Compound, Case, Functional, Remark, Activation free energy at 25 °C (largest rise from the reactants or any earlier minimum) [kJ mol⁻¹], log10(k_Eyring/s⁻¹) per bond at 25 °C in pure water
hydrolysis of the Si–O bond in the SiO2 cluster model Si(OH)2F-OSi(OH)3 by H2O in aqueous solution, "neat H₂O, associative path, 3 added explicit H₂O", ωB97M-V/SMD//B3LYP-D4, this method missed its lab check, 50.8, 3.9